LiBiO₂ (P4mm) / PBE+D3(BJ) (remark: doubtful: the cell is unstable against strain in DFT) / elastic constant C11 115.8 GPa / elastic constant C12 126.6 GPa / elastic constant C13 13.68 GPa / elastic constant C33 53.19 GPa / elastic constant C44 7.51 GPa